First-principles data

compound, symmetry, case, functional, remark, result
PbGeCO, R3m, -, SevenNet-0 (machine-learned potential), -, formation enthalpy 0.31 eV atom⁻¹
ZrSSe, P63mc, at 1 gigapascals, rev-vdW-DF2, -, average DOS within approximately ±0.2 eV of the Fermi level 0.248 states/eV per atom
Ge2N2O, Cmc21, -, DFT (PBEsol), doubtful, formation enthalpy -0.67 eV atom⁻¹
SnCd3Se2Te2, C2/m, constrained to the SnGe3Se2Te2 lattice, DFT (PBEsol), -, average DOS within approximately ±0.2 eV of the Fermi level 0.135 states/eV per atom